{"compound": "Pbcn-phase HfO2", "system": "pinned to the (101) surface mesh of the polar phase at +2% biaxial strain, own lowest-energy film orientation", "method": "r2SCAN+rVV10", "remark": "not checked against measurements", "ΔE relative to the polar Pca2_1 film [meV per formula unit]": 50.6}